DFT results

DFT (PBEsol) gives a neutral Nb vacancy (VNb) in Nb$_{2}$CuZn$_{3}$ (P6$_{3}$/mmc, No. 194) (relative to the pure elements, supercell of 36 atoms) an E$_{form}$ of 2.45 eV.
DFT (r2SCAN) predicts that a neutral C vacancy in Zr2CS MAX phase (P63/mmc) (32-atom cell, from the pure elements) has an E$_{form}$ of 3.46 eV.
DFT-LDA predicts that a neutral Te antisite on the Se site (TeSe) (site 5 of 5) in ordered CdS$_{0.25}$Se$_{0.625}$Te$_{0.125}$ (Cm, No. 8) (relative to the pure elements, supercell of 32 atoms) (remark: doubtful: it includes the strain energy of another functional's geometry) has an E$_{form}$ of 0.39 eV.
DFT-LDA predicts that a neutral Ga antisite on the Ti site (GaTi) (site 2 of 2) in Ti$_{4}$GaSiC$_{2}$ (P$\bar{6}$m2, No. 187) (relative to the pure elements, supercell of 32 atoms) (remark: doubtful: it includes the strain energy of another functional's geometry) has an E$_{form}$ of 3.07 eV.